{"compound": "MgBe2Te2Se", "space_group": "P3m1", "system": "H at an interstitial site", "method": "r2SCAN+rVV10, against HSE06's band edges", "donor energy level below the bottom of the conduction band [eV]": 2.12, "acceptor transition level relative to the valence band maximum [eV]": 0.68, "depth of the defect's deepest level from the nearer band edge [eV]": 0.68, "formation energy of interstitial H⁺ with the Fermi level at the valence band maximum [eV]": 1.28}
{"compound": "LiDyTe2", "space_group": "R-3m", "system": "H at an interstitial site", "method": "r2SCAN+rVV10, against HSE06's band edges", "remark": "4f levels left out", "donor energy level below the bottom of the conduction band [eV]": 0.88, "acceptor transition level relative to the valence band maximum [eV]": 0.65, "depth of the defect's deepest level from the nearer band edge [eV]": 0.65}
{"compound": "AgCuBeSiTe4", "space_group": "I-4", "system": "H at an interstitial site", "method": "r2SCAN+rVV10, against HSE06's band edges", "donor energy level below the bottom of the conduction band [eV]": 1.17, "acceptor transition level relative to the valence band maximum [eV]": 0.57, "depth of the defect's deepest level from the nearer band edge [eV]": 0.57, "formation energy of interstitial H⁺ with the Fermi level at the valence band maximum [eV]": 1.29}
{"compound": "AlSbSi2As8Te6", "space_group": "R3", "system": "H at an interstitial site", "method": "r2SCAN+rVV10, against HSE06's band edges", "donor energy level below the bottom of the conduction band [eV]": 0.64, "acceptor transition level relative to the valence band maximum [eV]": 0.71, "depth of the defect's deepest level from the nearer band edge [eV]": 0.64, "formation energy of interstitial H⁺ with the Fermi level at the valence band maximum [eV]": 0.85}
{"compound": "BeSiN2", "space_group": "Pna21", "system": "F at an interstitial site", "method": "r2SCAN, against HSE06's band edges", "donor energy level below the bottom of the conduction band [eV]": 3.56, "acceptor transition level relative to the valence band maximum [eV]": 2.36, "depth of the defect's deepest level from the nearer band edge [eV]": 2.36}
{"compound": "HgZn3S4", "space_group": "Pmn21", "system": "P atom occupying a S lattice site", "method": "r2SCAN, against HSE06's band edges", "donor energy level below the bottom of the conduction band [eV]": 1.96, "depth of the defect's deepest level from the nearer band edge [eV]": 0.66, "acceptor transition level relative to the valence band maximum [eV]": 0.66, "defect capture barrier Eb (classical) [eV]": 2.84, "peak position of the acceptor luminescence band [eV]": 1.54}
{"compound": "CdSeS", "space_group": "P213", "system": "H at an interstitial site", "method": "r2SCAN+rVV10, against HSE06's band edges", "donor energy level below the bottom of the conduction band [eV]": 1.46, "acceptor transition level relative to the valence band maximum [eV]": 0.37, "depth of the defect's deepest level from the nearer band edge [eV]": 0.37, "formation energy of interstitial H⁺ with the Fermi level at the valence band maximum [eV]": 1.12}
{"compound": "CuHgI3", "space_group": "C2221", "system": "H at an interstitial site", "method": "r2SCAN+rVV10, against HSE06's band edges", "donor energy level below the bottom of the conduction band [eV]": 0.74, "depth of the defect's deepest level from the nearer band edge [eV]": 0.74}
{"compound": "SiS2", "space_group": "I-42d", "system": "B on Si's site", "method": "r2SCAN, against HSE06's band edges", "donor energy level below the bottom of the conduction band [eV]": 3.14}
{"compound": "chalcopyrite InAlAs2", "space_group": "I-42d", "system": "H at an interstitial site", "method": "r2SCAN, against HSE06's band edges", "donor energy level below the bottom of the conduction band [eV]": 0.58, "acceptor transition level relative to the valence band maximum [eV]": 0.98, "depth of the defect's deepest level from the nearer band edge [eV]": 0.58, "formation energy of interstitial H⁺ with the Fermi level at the valence band maximum [eV]": 1.06}
{"compound": "LaTeBr", "space_group": "Pnma", "system": "Se atom occupying a Br lattice site", "method": "r2SCAN+rVV10, against HSE06's band edges", "donor energy level below the bottom of the conduction band [eV]": 2.19, "dopant acceptor ionisation energy from the valence-band edge [eV]": 0.80, "depth of the defect's deepest level from the nearer band edge [eV]": 0.80}
{"compound": "Ca2B2S5", "space_group": "C2/c", "system": "Fe atom occupying a B lattice site", "method": "r2SCAN, against HSE06's band edges", "donor energy level below the bottom of the conduction band [eV]": 3.45, "acceptor transition level relative to the valence band maximum [eV]": 1.62, "depth of the defect's deepest level from the nearer band edge [eV]": 1.62}
{"compound": "TeSe5", "space_group": "C2", "system": "H at an interstitial site", "method": "r2SCAN+rVV10, against HSE06's band edges", "donor energy level below the bottom of the conduction band [eV]": 0.67, "acceptor transition level relative to the valence band maximum [eV]": 0.72, "depth of the defect's deepest level from the nearer band edge [eV]": 0.67, "formation energy of interstitial H⁺ with the Fermi level at the valence band maximum [eV]": 0.91}
{"compound": "YAlHf2O7", "space_group": "Cmcm", "system": "Cl at an interstitial site", "method": "r2SCAN, against HSE06's band edges", "donor energy level below the bottom of the conduction band [eV]": 3.77, "acceptor transition level relative to the valence band maximum [eV]": 2.51, "depth of the defect's deepest level from the nearer band edge [eV]": 2.51}
{"compound": "Li4CdTe3", "space_group": "C2221", "system": "Sb atom occupying a Te lattice site", "method": "r2SCAN+rVV10, against HSE06's band edges", "donor energy level below the bottom of the conduction band [eV]": 2.05, "acceptor transition level relative to the valence band maximum [eV]": 1.14, "depth of the defect's deepest level from the nearer band edge [eV]": 1.14, "peak position of the acceptor luminescence band [eV]": 1.19, "defect capture barrier Eb (classical) [eV]": 0.87}
{"compound": "K2PdSi5S12", "space_group": "P4/mbm", "system": "P on S's site", "method": "r2SCAN, against HSE06's band edges", "donor energy level below the bottom of the conduction band [eV]": 2.76, "depth of the defect's deepest level from the nearer band edge [eV]": 1.29, "acceptor transition level relative to the valence band maximum [eV]": 1.29, "defect capture barrier Eb (classical) [eV]": 1.55}